Calculated properties

Compound  Symmetry  Case  Functional  Remark  Result
the gas-phase ion-pair formation e⁻ + ReO2F2 → ReO2F⁺ + F⁻ + e⁻  -  -  r2SCAN-D4//ωB97X-D3(BJ)  not checked against measurements  thermochemical threshold energy at 0 K 11.17 eV
c-Si  -  C_i-Sb_Si pair, charge 0, spin 1/2, about Cs symmetry, nucleus: Si with 4 Si at 2.34 to 2.36 Å, 5.69 Å from the atom with the most spin, mean of 2 alike  r2SCAN on HSE06 geometries  -  net spin on the atom (in its Voronoi cell) 0.011 electrons
cubic C  #227  point defect O_C, defect charge -1, spin moment 1 μB, 1×10²⁰ defects per cm³, 300 K, BTE-RTA, phonon-electron scattering not included  HSE06 (partly with r2SCAN force constants) + T-matrix and Boltzmann transport  the same calculation in r2SCAN missed its lab check on dopants that give free carriers; leaves out scattering by the defect's spin or reorientation; rough, as its spin state depends on the k-points  phonon frequency (below which 50% of the heat is carried) 5.3 THz; phonon mean free path (below which 50% of the heat is carried) 2400 nm
InAl7N8  Cm  Mg on Al's site, an ordered alloy, on the 2a site with 4 N neighbours at a mean 1.91 Å, with the pure elements as reservoirs  r2SCAN with HSE06 band edges  not checked against measurements  formation energy with Fermi level in mid gap 1.90 eV; most stable charge with Fermi level in mid gap -1 e
added Ru atom in a-Si4O5N2  -  for q = -1, averaged over cells with only the lowest-energy site of each counted  DFT (r2SCAN)  this method missed its lab check; a learned potential made the glass  distance from Ru to its nearest atom 1.98 Å
alpha-quartz SiO2  #154  point defect Fe_Si, charge 0, spin 2, about C2 symmetry, nucleus: O with 2 Si at 1.61 Å, 4.03 Å from the atom with the most spin, mean of 2 alike  PBEsol on HSE06 geometries  -  isotropic ¹⁷O hyperfine coupling a -0.41 MHz; axial ¹⁷O hyperfine coupling b (A∥ = a + 2b) -0.52 MHz; quadrupole coupling eQVzz/h of ¹⁷O -4.89 MHz; net spin on the atom (in its Voronoi cell) 0.010 electrons
GaN (P63mc) with Si on 2.08% of the Ga sites (9.2×10²⁰ cm⁻³)  -  periodic array of neutral dopants, at the undoped r2SCAN lattice, no spin-orbit coupling  HSE06 on r2SCAN geometries  not checked against measurements  Fermi level above the conduction band edge (undoped host with as many electrons in rigid bands) 1.159 eV; density of states at the Fermi level (undoped host with as many electrons in rigid bands) 1.6e+21 per eV per cm³
interstitial molecular O2 in low-density amorphous InGaZnO4 (ρ = 5.24 g/cm³)  -  void-adjacent site where it sits as triplet O2 in charge state 0, neither O bonded to a metal  hybrid DFT (HSE06)  a learned potential made the glass; not checked against measurements, and a related check on crystals missed; one site in one model  effective correlation energy U 0.14 eV
gallium and tantalum co-doped tetragonal-phase Hf0.5Zr0.5O2 (P42/nmc), at 3.12% and 3.12% of cation sites, respectively  -  zero stress, one Hf15Zr15GaTaO64 special quasirandom structure (SQS)  r2SCAN+rVV10  not checked against measurements  Hill bulk modulus 196 GPa; Hill shear modulus 56 GPa
Si(SiH3)(SnH3)(OH)-H + HO2⁻ reaction (Si-H oxidation in water, cluster model of SiGeSn)  -  with 3 extra water molecules treated explicitly, 1 mol L⁻¹ etchant, oxidation via a multistep mechanism  ωB97M-V/SMD//B3LYP-D4  this method missed its lab check; probably too high, as this functional overestimates saddles with a long O-O bond  Gibbs energy barrier at 25 °C (largest rise from the reactants or any minimum reached first) 70.8 kJ/mol; log10 of the Eyring rate per bond in s⁻¹ (25 °C, 1 mol/L of etchant) 0.4; log10 of the second-order Eyring rate constant per bond in L mol⁻¹ s⁻¹ (25 °C, dilute limit) 1.8
m-ZrO2(-111) hydroxylated with 4.5 bridging OH nm⁻²  -  MoO2Cl2 adsorbed on a full inhibitor layer of (dimethylamino)trimethylsilane (bound by SiMe3(NMe2) + H* → SiC3H9* + C2H7N; 3.0 per nm²), supercell area of 1.33 nm²  r2SCAN+rVV10  -  shortest distance from the molecule's Mo to an inhibitor's H 3.13 Å; height of the precursor's Mo above the undisturbed layer's top heavy atom 2.3 Å; net Bader charge of the adsorbed molecule -0.01 e
oxygen vacancy in amorphous indium–gallium–zinc oxide (In:Ga:Zn atomic ratio 10:1:1)  -  simulation cell of 177 atoms, sample ID 3  HSE06 (relaxed in HSE06)  a learned potential made the glass; not checked against measurements; the RPA puts such levels lower in energy; corrected for the glass's own relaxation  transition level below conduction band (+2/0, between each charge's most stable site) -0.69 eV
beta-Si3N4  #176  O_N-Mg_Si pair, global-minimum configuration found for each charge state  hybrid DFT (HSE06)  the supercell may bias an open shell's anisotropy; a charge isn't stable at this strain; not checked against measurements  change in formation energy at -2% biaxial strain in the (001) plane (charge +1, Fermi level at the valence band top) 431 meV
sinoite (Si2N2O)  -  point defect H_i, charge 0, spin 1/2, about Cs symmetry, nucleus: Si with 1 O at 1.62 Å and 3 N at 1.72 to 1.73 Å, 3.32 Å from the atom with the most spin, mean of 2 alike  hybrid DFT (HSE06)  this charge is never the stable one  net spin on the atom (in its Voronoi cell) 0.000 electrons
3C-SiC  #216  V_C-N_C pair, 3C polytype, charge 0, spin 1/2, about Cs symmetry, nucleus: C with 4 Si at 1.87 to 2.02 Å, 3.43 Å from the atom with the most spin, mean of 2 alike  DD-PBE0 on HSE06 geometries  -  isotropic ¹³C hyperfine coupling a 40.8 MHz; axial ¹³C hyperfine coupling b (A∥ = a + 2b) 4.70 MHz; net spin on the atom (in its Voronoi cell) 0.050 electrons
gaseous AsF5  -  name: arsenic pentafluoride  ωB97X-D3(BJ)  -  Hirshfeld charge on the As atom 0.76 e; least positive Hirshfeld charge on one F atom -0.18 e; most positive Hirshfeld charge on one F atom -0.14 e
amorphous Al2O3 with 7.2 OH/nm²  -  reaction OH* + benzotriazole → C6H4N3* + H2O, supercell area of 1.11 nm²  ωB97M-V//r2SCAN+rVV10  not checked against measurements; one patch of a glass that a learned potential made; other bonds change too; the slab has a lower form  reaction energy (from the separated reactants to the adsorbed products) -1.12 eV; reaction energy (from the separated reactants to the separated products) -0.37 eV; desorption energy of the gaseous product 0.75 eV
gaseous HfCp(NH2)⁺  -  doublet, cation of: amido(cyclopentadienyl)hafnium  ωB97X-D3(BJ)  -  zero-point energy 2.974 eV
the gas-phase reaction cyclo[C(CH(CH3)2)CH2CH2CH(CH3)CH2CH] → cyclo[C(CHCH3)CH2CH2CH(CH3)CH2CH] + CH3  -  -  ωB97M-V//PBE0-D3(BJ)  -  reaction enthalpy at 298 K 312.7 kJ/mol
Σ75 (7-51)[11-2] symmetric tilt grain boundary in rock-salt HfN  -  -  DFT (r2SCAN)  not checked against measurements  work of separation 3.14 J/m²
lone gallium atom on a free-standing one-layer h-BN membrane with a 21.8° pentagon/heptagon tilt grain boundary of the B-B bonded type  -  -  RPBE on r2SCAN+rVV10 geometries  not checked against measurements  barrier to pass through the sheet from where it lands (from above) 4.59 eV; barrier to pass through the sheet from where it lands (from below) 4.25 eV
tetragonal CuAl2  #140  fluorine trapped by the copper vacancy, F adjacent to 2 Al  DFT (r2SCAN)  not checked against measurements; a site further from the vacancy may bind it more  binding energy of interstitial F to the vacancy (positive if they attract, without zero-point energy) -0.07 eV; binding energy of interstitial F to the vacancy (positive if they attract, with zero-point energy) -0.07 eV
BBB* ⟶ B2* + B* at the Al-terminated (110) facet of γ-phase TiAl  -  -  RPBE//rev-vdW-DF2  the saddle has no imaginary mode on a rigid slab; the surface itself rearranges  activation barrier from the adsorbed reactant 1.31 eV
clean p(2×2)-reconstructed Si0.5Ge0.5(100) surface with asymmetric dimers  -  reaction PH3 → PH2* + H*, supercell area of 1.22 nm²  rev-vdW-DF2//r2SCAN+rVV10  not checked against measurements; one random arrangement of the alloy  reaction energy (from the separated reactants to the adsorbed products) -1.35 eV
gaseous Al(SiCl3)Cl2⁺  -  doublet, rearranged, cation of: dichloro(trichlorosilyl)aluminium  ωB97X-D3(BJ)  -  Hirshfeld charge on the Al atom 0.64 e; Hirshfeld spin population on the Al atom 0.01
Si on Se's site in free-standing monolayer InSe  -  -  r2SCAN+rVV10 with spin–orbit coupling  such values missed their lab check  transition level above valence band (+2/+1) -0.34 eV; transition level below conduction band (+2/+1) 2.39 eV; transition level relative to the vacuum level (+2/+1) -6.58 eV; transition level above valence band (+1/0) 0.13 eV; transition level below conduction band (+1/0) 1.92 eV; transition level relative to the vacuum level (+1/0) -6.11 eV
Co(0001) (clean surface)  -  tricarbonyl(trimethylenemethane)ruthenium adsorbed, supercell area of 0.84 nm²  transition-state theory on rev-vdW-DF2//r2SCAN+rVV10  this method missed its lab check on desorption; the adsorbed molecule has a nearly broken bond  Arrhenius activation energy of molecular desorption (250 °C) 2.72 eV; log10 of the rate constant of molecular desorption in s⁻¹ (150 °C) -13.8; log10 of the rate constant of molecular desorption in s⁻¹ (250 °C) -7.6; log10 of the rate constant of molecular desorption in s⁻¹ (350 °C) -3.4; log10 of the rate constant of molecular desorption in s⁻¹ (450 °C) -0.4
gas-phase reaction TiH4 + NH3 → TiH3(NH2) + H2  -  -  transition-state theory on ωB97M-V//PBE0-D3(BJ)  not checked against measurements; the reactants first form a complex; the barrier from the reactants' complex may be much higher  log10 of the rate per molecule in s⁻¹ under 100 Pa of the co-reactant (200 °C) 6.4; log10 of the rate per molecule in s⁻¹ under 100 Pa of the co-reactant (300 °C) 6.0; log10 of the rate per molecule in s⁻¹ under 100 Pa of the co-reactant (400 °C) 5.7
bare Mo(110)  -  GaCl3 adsorbed on a full inhibitor layer of butanethiol (bound by BuSH → C4H9S* + ½ H2; 5.9 per nm²), 1.54 nm² cell  r2SCAN+rVV10  -  shortest distance from the molecule's Ga to an inhibitor's H 2.33 Å; height of the precursor's Ga above the undisturbed layer's top heavy atom 2.5 Å; net Bader charge of the adsorbed molecule -0.04 e
scission of the Si-N bond of Si(NHSiH3)2(NH2)-NHSiH3 (a Si3N4 model cluster) by OH⁻ in aqueous solution  -  microsolvated by 3 extra waters, 1 mol/L etchant, associative route  PBE0-D3(BJ)/SMD//B3LYP-D4  this method missed its lab check; ωB97M-V's Si-N barriers are far below those from measured etch rates  Gibbs energy barrier at 25 °C (largest rise from the reactants or any minimum reached first) 57.6 kJ/mol; log10 of the Eyring rate per bond in s⁻¹ (25 °C, 1 mol/L of etchant) 2.7
wurtzite ZnO with Be on 25% of the cation sites  -  (0001) film at +3% biaxial strain, one quasi-random Zn36Be12O48 cell  DFT (PBEsol)  not checked against measurements  lattice constant a 3.185 Å; lattice constant c 4.853 Å
polar orthorhombic (Pca21) Hf0.5Zr0.5O2 with Ge on 18.8% of the cation sites  -  stress-free, one quasi-random Hf13Zr13Ge6O64 cell, lowest unconstrained path found for polarization reversal in 32 formula units  HSE06 on r2SCAN+rVV10 geometries  not checked against measurements; the polar phase is strongly distorted  switching barrier 127.1 meV per formula unit